Crystal & Symmetry & Case & Theory & Remark & Bulk modulus [GPa] \\
\hline
TaZrSiGe3 & #25 & 1/1 superlattice & DFT-PBEsol & - & 142 \\
AgPtRh & #13 & 2/2 superlattice & MACE-MPA-0 (machine-learned potential) & - & 171 \\
SnTi4Sb & #164 & 2/2 superlattice & SevenNet-0 (machine-learned potential) & - & 110 \\
ordered Hf0.5Zr0.5B2 & #191 & 1/1 superlattice & DFT-PBEsol & - & 256 \\
CoScB2 & #38 & - & DFT (r2SCAN) & doubtful: it relaxed to a cell whose proportions differ from the given one's by over 8% & 151 \\
InCuAgSc & #216 & - & DFT-PBEsol & - & 105 \\
FeCu3Se4 & #215 & - & SevenNet-l3i5 (machine-learned potential) & - & 34 \\
ordered AlAs0.5P0.5 & #164 & 2/2 superlattice & DFT (r2SCAN) & - & 102 \\